Calculated properties

Br₆Cs₂HfTi in P3̄m1, #164 by PET-OMat-S (machine-learned potential) (remark: doubtful: the cell and its end members may not have kept one structure) -> energy of mixing ΔE_mix (reference states: CsTiBr₃ and CsHfBr₃, both in space group P63/mmc) -15.72 meV/atom